RPBE on r2SCAN geometries predicts that a neutral Ti vacancy in TiC [Fm-3m] (rich limits set by the pure elements or spontaneous vacancies, ignoring other compounds) (remark: not checked against measurements; the vacancy reconstructs) has a formation energy (Ti-rich) of 4.05 eV and a formation energy (C-rich) of 3.55 eV.
r2SCAN+rVV10 predicts that Ho-substituted polar orthorhombic HfO2 with Ho on 12.5% of cation sites and 3.12% of the O sites vacant to compensate it (σ = 0, Hf28Ho4O62 SQS (one configuration), monodomain, direction 1 = longest axis, direction 3 = +P defined from the fluorite structure) (remark: not checked against measurements) has an elastic constant C44 of 80 GPa, an elastic constant C55 of 61 GPa and an elastic constant C66 of 107 GPa.
r²SCAN gives a zinc–tin defect pair (Zn_In–Sn_In) in cubic In2O3 (defect charge 0, 6-fold In site (In–O 2.13–2.23 Å) and 6-fold In site (In–O 2.18 Å)) (remark: such values missed their lab check) an initial-state O 1s binding-energy shift from the perfect crystal (mean over 2 atoms 1.4 Å from the defect's centre) of -0.07 eV, an initial-state O 1s binding-energy shift from the perfect crystal (one atom 2.6 Å from the defect's centre) of 0.27 eV, an initial-state O 1s binding-energy shift from the perfect crystal (one atom 2.7 Å from the defect's centre) of -0.21 eV, an initial-state O 1s binding-energy shift from the perfect crystal (one atom 2.8 Å from the defect's centre, the lower in value of 2 sorts there) of -0.25 eV, an initial-state O 1s binding-energy shift from the perfect crystal (one atom 2.8 Å from the defect's centre, the higher in value of 2 sorts there) of 0.27 eV and an initial-state O 1s binding-energy shift from the perfect crystal (one atom 3.1 Å from the defect's centre) of -0.25 eV.
r²SCAN gives an O atom (bonded to 1 Ga and 3 Zn; to 1 Ga and 2 Zn without the defect; 2.46 Å from the defect) at interstitial H (charge -1; as H on metal; nearest metals Zn at 1.7 Å, Ga at 1.7 Å, Zn at 2.5 Å, Zn at 2.9 Å and Zn at 3.1 Å) in amorphous phase of In-Ga-Zn-O with 1:3:6 cation stoichiometry (remark: such values missed their lab check; a learned potential made the glass; usually not the lowest form at this charge) a quadrupole coupling C_Q of ¹⁷O of 3.01 MHz and a field-gradient asymmetry η of 0.88.
r²SCAN predicts that an O atom (bonded to 4 In; 3.48 Å from the defect) at an O vacancy holding one H (charge +1; as H on metal; the missing O was bonded to 2 In and 2 Zn; nearest metals Zn at 2.2 Å, Zn at 2.3 Å, In at 2.3 Å, In at 2.6 Å and In at 3.0 Å) in amorphous In-Zn oxide (In:Zn = 2:1) (remark: such values missed their lab check; a learned potential made the glass) has a quadrupole coupling C_Q of ¹⁷O of -1.97 MHz and a field-gradient asymmetry η of 0.52.
HSE predicts that a lithium–boron defect pair (Li_Mg–B_Mg) in MgO [Fm-3m, No. 225] (charge +1, spin 1/2, about Cs symmetry, nucleus: O with 5 Mg at 2.13 to 2.20 Å, with the most spin) (remark: HSE06, which gave the structure, may spread the hole too far) has a net p spin on the atom (in its PAW sphere) of 0.608 electrons.
ωB97M-V/SMD//B3LYP-D4 predicts that the splitting of In(OH)2(H2O)-OIn(OH)2(H2O) (model cluster for In2O3) at its In–O bond by the HF2⁻ anion together with the NH4⁺ cation in aqueous medium (pathway with the new ligand coordinating to the metal first, 3 additional explicit waters, preformed etchant complex at 1 mol/L) (remark: this method missed its lab check; the change with temperature is unreliable; the metal has fewer neighbors than in many solids, so may react far more easily than its film; the metal may hold too few waters; ωB97M-V's barriers on metals are below measured ones; forms with a further bridge, which can be much lower, were left out) has a Gibbs energy barrier at 80 °C (largest rise from the reactants or any minimum reached first, even off the path) of 63.5 kJ/mol and a log10 of the Eyring rate per bond in s⁻¹ (80 °C, 1 mol/L of preassociated etchant) of 3.5.
r2SCAN+rVV10 gives O3 adsorbed on bare tetragonal SrTiO3(001) with TiO2 termination (intact molecule, surface coverage 0.83 nm^-2) (remark: the gap nearly closes, so it's sensitive to the cell and method; the real surface's reconstruction is left out) a net Bader charge on the adsorbate of -0.69 e, a vacuum level shift on adsorption of 0.51 eV and a magnitude of the adsorbate's Hirshfeld spin moment of 0.92 μB.
BEEF-vdW on rev-vdW-DF2 geometries gives an ordered monolayer of the carboxylic acid C7H5F9O2 (R-COOH → RCOO* + H*, R = 1H,1H,2H,2H-perfluorohexyl, H* on a surface anion) on clean (10-10) facet of GaN (2-molecule cell, 2.43 molecules/nm²) (remark: not checked against measurements) a reaction energy per molecule (from the uncoated surface and the gas, negative if favourable) of -3.67 eV.
r²SCAN gives lead incorporated on the zirconium sublattice in baddeleyite (O2Zr) (spin state with total moment 0 μB for defect charge 0 and 1 μB for defect charge -1) (remark: one charge is never the lowest (negative U); such energies were too low in their lab check) a vertical emission energy if radiative (electron capture at charge 0) of 0.66 eV and a vertical photoionization energy (electron release from charge -1) of 2.68 eV.
ωB97M-V//ωB97X-D3(BJ) predicts that the gas-phase reaction Hf(CH3O)3Cp + HOSiH2OSiH2OH → Hf(OSiH2OSiH2OH)(CH3O)2Cp + CH3OH (second reactant: a molecular model of a pair of neighbouring silanols; surface modeled: silica) (remark: not checked against measurements; the new group bends back onto the metal, which a surface may not allow) has a Gibbs energy of reaction at 200 °C and 1 bar of -19.5 kJ/mol, a Gibbs energy of reaction at 300 °C and 1 bar of -14.4 kJ/mol and a Gibbs energy of reaction at 400 °C and 1 bar of -9.5 kJ/mol.
HSE predicts that Ta on Hf's site next to Zr on Hf's site in monoclinic HfO2 [P21/c] (charge -1, spin 1, about C1 symmetry, nucleus: Hf with 7 O at 2.06 to 2.25 Å, 3.39 Å from the atom with the most spin) (remark: hardly checked against measurements for such a metal; the isotropic part lacks core polarization) has a principal ¹⁷⁷Hf hyperfine value (smallest in size) of 7.82 MHz, a principal ¹⁷⁷Hf hyperfine value (middle in size) of 8.33 MHz and a principal ¹⁷⁷Hf hyperfine value (largest in size) of 8.50 MHz.
transition-state theory on HSE06-D3(BJ)//r2SCAN+rVV10 predicts that the reaction PH3(g) + Cl* → PH2* + HCl(g) (exchange with a surface group; the two bonds swap partners) at a surface Sn atom next to Ge on Cl/Ge(001)-(2×1) (slab model with a 2.56 nm² lateral cell) (remark: not checked against measurements) has a log10 of the rate of crossing the barrier in s⁻¹ (from the gas at 1 Torr, per free site, 300 °C) of -1.4, a log10 of the rate of crossing the barrier in s⁻¹ (from the gas at 1 Torr, per free site, 400 °C) of -0.9, a log10 of the rate of crossing the barrier in s⁻¹ (from the gas at 1 Torr, per free site, 500 °C) of -0.4, a log10 of the rate constant of crossing the barrier in s⁻¹ (from the adsorbed state, 300 °C) of 7.1, a log10 of the rate constant of crossing the barrier in s⁻¹ (from the adsorbed state, 400 °C) of 7.9 and a log10 of the rate constant of crossing the barrier in s⁻¹ (from the adsorbed state, 500 °C) of 8.5.
r²SCAN predicts that cleavage along the (100) plane of Al3Ti [I4/mmm, No. 139] (D022, cut plane spacing 1.91 Å, mixed Ti+Al termination on both fracture surfaces) (remark: r2SCAN probably overstates the clean faces' magnetism) has a rigid separation energy (at a rigid opening of 1.05 Å) of 2.128 J/m², a rigid separation energy (at a rigid opening of 1.4 Å) of 2.811 J/m², a rigid separation energy (at a rigid opening of 1.9 Å) of 3.422 J/m², a rigid separation energy (at a rigid opening of 2.6 Å) of 3.769 J/m², a rigid separation energy (at a rigid opening of 3.6 Å) of 3.917 J/m² and a rigid separation energy (rigidly separated, far apart) of 3.970 J/m².
optB88-vdW//rev-vdW-DF2 gives the reaction CH3* → CH2* + H* on Ru/Si-terminated CsCl-type RuSi(110) precovered with 8.2 CH3 per nm² (slab area 0.97 × 10⁻¹⁴ cm² per cell) (remark: the same calculation in rev-vdW-DF2 missed its lab check on clean surfaces' barriers; the surface itself rearranges; the layer rearranges into a higher form than its reference, and a lower one may exist) an activation barrier from the adsorbed reactant of 0.41 eV, a reverse activation barrier from the separately adsorbed products of 0.48 eV and an energy of the transition state less that on the clean surface, both relative to the gas of 0.45 eV.
HSE06 ΔSCF on r2SCAN geometries predicts that a carbon–carbon defect pair (C_N–C_N) in wurtzite AlN [P6_3mc, No. 186] (charge 0, atom: Al with 2 N at 1.85 Å and 2 C at 1.94 to 1.97 Å, 1.9 Å from the defect) (remark: such values missed their lab check, which had only other elements) has a core-level Al 2p binding-energy shift (relative to the perfect crystal) of -0.47 eV.